Task: estimate the r2SCAN+U result for monoclinic Ca2 Nb1 O6 Ti1 [P21/m, no. 11].
Answer: bulk elastic modulus 167 GPa

Task: estimate the DFT (r2SCAN) result for 6R-calcium disilicide [R-3m, no. 166].
Answer: bulk elastic modulus 67 GPa